First-principles data

SnHg4Se2Te3 (R3m) by PET-OMAD-S (machine-learned potential) => enthalpy of formation -0.13 eV atom⁻¹
TeAsBr (P3m1) by PBEsol+D3(BJ) => volume per atom 26.2 Å3/atom